crystal; space group; case; theory; remark; isotropic ²⁷Al hyperfine coupling a [MHz]; axial ²⁷Al hyperfine coupling b (A∥ = a + 2b) [MHz]
wurtzite AlN; P63mc; osmium-on-aluminum substitution (OsAl), charge 0, spin 1/2, about Cs symmetry, nucleus: Al with 4 N at 1.86 to 1.89 Å, 3.12 Å from the atom with the most spin, mean of 2 alike; r2SCAN on HSE06 geometries; the isotropic part lacks core polarization; -12.6; 1.12
corundum (Al2O3); -; chromium-on-aluminum substitution (CrAl), charge +1, spin 1, about C1 symmetry, nucleus: Al with 6 O at 1.83 to 2.02 Å, 2.83 Å from the atom with the most spin; HSE06; the isotropic part lacks core polarization; 3.21; 0.93